Calculated properties

Calculations on C4H5Cl3O3 [P-1] (at 6 GPa) with r²SCAN+D3(BJ) yield a volume of 9.8 Å³/atom.
With PBEsol, we obtain for Ti4WN5 [I4/mmm] a volume of 9.4 Å³/atom.
With N12, we obtain for Fe6GeO8 [Fm-3m] (at 6 GPa) a volume of 11.2 Å³/atom.
With MACE-MPA-0 (machine-learned potential), we obtain for PdIr4Nb5 [P4/mmm] (-2% uniaxial strain along [001]) a volume of 16.1 Å³/atom.